First-principles data

[DFT (r2SCAN)] CuAu-I ordered InGaAs2, interstitial Ge (Ge_i) diffusion, an ordered alloy, path: the lowest for long-range travel within one plane, charge +2 (remark: not checked against measurements): migration barrier = 1.03 eV
[DFT (r2SCAN)] a-InGaZnO (In:Ga:Zn = 5:1:6), O atom (bonded to 2 Ga and 1 Zn at 1.83 to 1.95 Å), pristine, quenched model 2 (remark: such values missed their lab check; a learned potential made the glass): oxygen-17 quadrupolar coupling C_Q = 4.90 MHz, electric field gradient asymmetry parameter = 0.19
[LAK on r²SCAN geometries] amorphous InGaZnO4 of low density (5.53 g/cm³), In atom (bonded to 5 O; 3.89 Å from the defect) at an O vacancy holding one H (charge +1; as H on metal; the missing O was bonded to 1 Ga and 2 Zn; nearest metals Ga at 1.7 Å, Zn at 2.0 Å, Ga at 3.0 Å, Zn at 3.1 Å and Ga at 3.7 Å) (remark: such values missed their lab check, which had only other elements; a learned potential made the glass): ¹¹⁵In NQCC (C_Q) = 160 MHz
[scalar-relativistic r²SCAN] an isolated pair of neutral F and I atoms, lowest electronic state found, positive if the I end is positive: dipole moment at a separation of 1.1 Å = -2.70 D, dipole moment at a separation of 1.2 Å = -2.19 D, dipole moment at a separation of 1.3 Å = -1.62 D, dipole moment at a separation of 1.4 Å = -1.01 D, dipole moment at a separation of 1.5 Å = -0.40 D, dipole moment at a separation of 1.6 Å = 0.18 D
[DFT (r2SCAN)] adsorbed atomic Ca on the Ca-terminated surface of (100)-oriented C15 Al2Ca, unreconstructed surface, lowest-energy termination (remark: this method missed its lab check on pure metals' adatoms; uses lower magnetic states in which it wasn't relaxed; this ideal face wouldn't be stable in equilibrium): migration energy barrier ΔEm for the slower of two perpendicular axes in the surface plane = 0.58 eV, activation energy of diffusion, formation plus migration (along the slower of two perpendicular surface axes, stoichiometric crystal at 300 °C) = 1.33 eV, migration energy along the faster of two perpendicular surface directions = 0.55 eV, activation energy of diffusion, formation plus migration (along the faster of two perpendicular surface axes, stoichiometric crystal at 300 °C) = 1.31 eV
[transition-state theory on RPBE//r²SCAN+rVV10] α-cristobalite SiO2(101) with an F coverage of 4.9 nm⁻², ligand transfer F* + HCl → Cl* + HF, which hands Cl to a top Si atom (originally bonded to 3 O and 1 F), 1.63 nm² surface cell (remark: r2SCAN+rVV10 missed its lab check on barriers): log10 of the reaction rate per free site (s⁻¹) from the gas at 1 Torr and 150 °C = -19.8, log10 of the reaction rate per free site (s⁻¹) from the gas at 1 Torr and 250 °C = -15.5, log10 of the reaction rate per free site (s⁻¹) from the gas at 1 Torr and 350 °C = -12.6
[LAK on r²SCAN geometries] amorphous In-Ga-O with In:Ga = 1:1, O atom (bonded to 3 In and 1 Ga; 3.06 Å from the defect) at an O vacancy holding two H (charge +2; as one H on metal and a hydroxyl; the missing O was bonded to 1 In and 2 Ga; nearest metals Ga at 1.6 Å, In at 2.1 Å, Ga at 2.7 Å, Ga at 3.0 Å and In at 3.2 Å) (remark: such values missed their lab check; a learned potential made the glass): oxygen-17 quadrupolar coupling C_Q = -3.86 MHz
[harmonic transition-state theory on optB88-vdW//rev-vdW-DF2] decomposition of chemisorbed or physisorbed CH3CCHCCH to surface-bound CH2CCHCCH and H on Co/Si-terminated CoSi(100) (remark: the same calculation in rev-vdW-DF2 missed its lab check on barriers): log10 of the forward rate constant in s⁻¹ at 200 °C = 4.1, log10 of the forward rate constant in s⁻¹ at 300 °C = 5.7, log10 of the forward rate constant in s⁻¹ at 400 °C = 6.8, base-10 logarithm of the per-site reverse rate constant in s⁻¹ at 300 °C and unit coverages = 9.7